Ca3Si9B36C (R3m), at 300 K | r2SCAN meta-GGA | phonon frequency at 50% of cumulative κ_lat (grain size 100 nm) 144 cm-1 | phonon frequency at 90% of cumulative κ_lat (grain size 100 nm) 318 cm-1
KPrO2 (R-3m), at 300 K | r2SCAN meta-GGA | phonon frequency at 50% of cumulative κ_lat (grain size 100 nm) 97 cm-1 | phonon frequency at 90% of cumulative κ_lat (grain size 100 nm) 227 cm-1
BaCu(CO3)F2 (Pbcm), at 300 K | r2SCAN meta-GGA | phonon frequency at 50% of cumulative κ_lat (grain size 100 nm) 53 cm-1 | phonon frequency at 90% of cumulative κ_lat (grain size 100 nm) 248 cm-1
tarbuttite (zinc hydroxide phosphate), at 300 K | r2SCAN meta-GGA | phonon frequency at 50% of cumulative κ_lat (grain size 100 nm) 61 cm-1 | phonon frequency at 90% of cumulative κ_lat (grain size 100 nm) 186 cm-1
BiZn2VO6 (P-1), at 300 K | r2SCAN meta-GGA | phonon frequency at 50% of cumulative κ_lat (grain size 100 nm) 48 cm-1 | phonon frequency at 90% of cumulative κ_lat (grain size 100 nm) 262 cm-1
TmWO4Cl (P-1), at 600 K | r2SCAN meta-GGA | phonon frequency at 50% of cumulative κ_lat (grain size 100 nm) 48 cm-1 | phonon frequency at 90% of cumulative κ_lat (grain size 100 nm) 308 cm-1
SrB2S4 (Cccm), at 300 K | r2SCAN meta-GGA | phonon frequency at 50% of cumulative κ_lat (grain size 100 nm) 154 cm-1 | phonon frequency at 90% of cumulative κ_lat (grain size 100 nm) 289 cm-1
AgGaSeS (I212121), at 300 K | r2SCAN meta-GGA | phonon frequency at 50% of cumulative κ_lat (grain size 100 nm) 46 cm-1 | phonon frequency at 90% of cumulative κ_lat (grain size 100 nm) 227 cm-1
TlSmW2O8 (C2/c), at 300 K | r2SCAN meta-GGA | phonon frequency at 50% of cumulative κ_lat (grain size 100 nm) 78 cm-1 | phonon frequency at 90% of cumulative κ_lat (grain size 100 nm) 373 cm-1
CoAuS2 (R-3m), at 300 K | r2SCAN meta-GGA | phonon frequency at 50% of cumulative κ_lat (grain size 100 nm) 150 cm-1 | phonon frequency at 90% of cumulative κ_lat (grain size 100 nm) 253 cm-1
Zn2PtO4 (P4322), at 600 K | r2SCAN meta-GGA | phonon frequency at 50% of cumulative κ_lat (grain size 100 nm) 62 cm-1 | phonon frequency at 90% of cumulative κ_lat (grain size 100 nm) 106 cm-1
Fe3OF5 (C2/m), at 600 K | r2SCAN+U | phonon frequency at 50% of cumulative κ_lat (grain size 100 nm) 83 cm-1 | phonon frequency at 90% of cumulative κ_lat (grain size 100 nm) 216 cm-1